Calculated properties

Within optB88-vdW//rev-vdW-DF2, the reaction MoO2Cl2* → MoO2Cl* + Cl* on Mo(321) precovered with 7.2 CH3 per nm² (1.11 nm² cell) (remark: the same calculation in rev-vdW-DF2 missed its lab check on clean surfaces' barriers; the layer rearranges into a higher form than its reference, and a lower one may exist; the barrier may be too high, as the path starts above the reactants' lowest state; the search may have missed a lower arrangement of the layer; no saddle was found on the path) is found to have a ΔE$_{max}$ of the proposed path vs. adsorbed reactant of 0.56 eV.

Within r2SCAN+rVV10//rev-vdW-DF2, the reaction of adsorbed Hf(NH$_{3}$)F to give adsorbed Hf(NH$_{2}$)(HF) on a slab of HfN(100) terminated by Hf/N (remark: the same calculation in rev-vdW-DF2 missed its lab check; probably too high; no saddle, and the path may rise further; a reactant or product has no intact minimum) is found to have a ΔE$_{max}$ of the proposed path vs. adsorbed reactant of 2.38 eV.

the reaction BH2OC(CH3)(CHC(CH3)(O))* → BHOC(CH3)(CHC(CH3)(O))* + H* on Ir(100) was studied in optB88-vdW//rev-vdW-DF2 (remark: the same calculation in rev-vdW-DF2 missed its lab check; a bond is so stretched that an adsorbate may be little more than its pieces; a lower, chelated state may have been missed; no saddle was found on the path), where its ΔE$_{max}$ of the proposed path vs. adsorbed reactant equals 0.00 eV.

splitting of Al(C$_{2}$H$_{5}$)$_{3}$I* into Al(C$_{2}$H$_{5}$)$_{2}$I* + C$_{2}$H$_{5}$* on the mixed aluminum/scandium-terminated Al$_{3}$Sc(111) surface was studied in RPBE//rev-vdW-DF2 (remark: the barrier may be far too high, as the top wasn't joined to the reactant; no saddle, as the path falls straight to the products), where its ΔE$_{max}$ of the proposed path vs. adsorbed reactant equals 0.65 eV.

Within RPBE//rev-vdW-DF2, the reaction Al(Me-amd)(CH3)2* → Al(Me-amd)(CH3)* + CH3* on Al-terminated θ-CuAl2(001) (Me-amd: N,N'-dimethylacetamidinate) (remark: the barrier may be far too high, as the top wasn't joined to the reactant; no saddle, as the path falls straight to the products) is found to have a ΔE$_{max}$ of the proposed path vs. adsorbed reactant of 0.82 eV and a maximum energy along the proposed reaction path, relative to the gas-phase reactant of 0.82 eV.

splitting of Al(CH$_{3}$)F* into AlF* + CH$_{3}$* on the mixed aluminum/ruthenium-terminated RuAl(110) surface was studied in optB88-vdW//rev-vdW-DF2 (remark: the same calculation in rev-vdW-DF2 missed its lab check; no saddle, as the path falls straight to the products), where its ΔE$_{max}$ of the proposed path vs. adsorbed reactant equals 0.01 eV.

Within RPBE//rev-vdW-DF2, the reaction RuO4* → RuO3* + O* on Ru/Si-terminated CsCl-type RuSi(110) precovered with 7.2 CH3 per nm² (0.97 nm² cell) (remark: the surface itself rearranges; an adsorbed state may be short-lived; no saddle, and the path may rise further) is found to have a ΔE$_{max}$ of the proposed path vs. adsorbed reactant of 0.32 eV.

the reaction Al(CH3CH(CH2)CH3)2(EtCp)* → Al(CH3CH(CH2)CH3)(EtCp)* + CH3CH(CH2)CH3* on Al-terminated NiAl(100) was studied in optB88-vdW//rev-vdW-DF2 (remark: the same calculation in rev-vdW-DF2 missed its lab check; a bond is so stretched that an adsorbate may be little more than its pieces; an adsorbate's ring lies on the surface, and has nearly left its metal; no saddle was found on the path), where its ΔE$_{max}$ of the proposed path vs. adsorbed reactant equals 0.08 eV.

Si$_{3}$H$_{8}$* → SiH$_{3}$SiH$_{2}$* + SiH$_{3}$* on O-precovered, Si-terminated Mo$_{3}$Si(110) (17.0 O/nm²) (simulation cell of 1.35 nm² in the surface plane) was studied in rev-vdW-DF2 (remark: this method missed its lab check on clean surfaces' barriers; the surface itself rearranges; the layer rearranges into a lower form than its reference; an adsorbed state may be short-lived; it may split as it lands; the layer has a lower arrangement that the search missed; the program warned about an electronic state; counts from the reactant's rearranged layer; the top may be too high, as its layer is in a higher form than the reactant's; the search may have missed a lower arrangement of the layer; may include a further rebuilding of the surface; no saddle, and the path may rise further), where its ΔE$_{max}$ of the proposed path vs. adsorbed reactant equals 2.98 eV.